Calculated properties

LDA predicts that Ga5InAg [P4/mmm] (+2.4% biaxial strain in the (110) plane) has a density of electronic states g(E) within roughly 0.2 eV on either side of the Fermi level of 0.367 states/eV per atom.